Simulation summary

## rhombohedral GaInPSb (11-20) surface in R3m, thickness t = 4.3 Å
PET-OMAD-S (machine-learned potential) results
surface energy: 0.3 J/m2

## trigonal Mo2SSe3 in P3m1, neutral Se-on-S antisite defect, 24 atoms/cell
r2SCAN0 results
calculated widest gap near the Fermi level: 1.977 eV
calculated gap between filled and empty levels: 1.977 eV

## monoclinic AlGa2InSb3As in Cm
PBEsol results
remark: doubtful: it includes the strain energy of another functional's geometry
energy of formation: -0.1 eV/atom

## orthorhombic WMoTe4 (tungsten molybdenum telluride) in Pmn21, two-dimensional structure, 1-layer slab
LDA results
remark: doubtful: it includes the strain energy of another functional's geometry
energy of formation: -0.1 eV/atom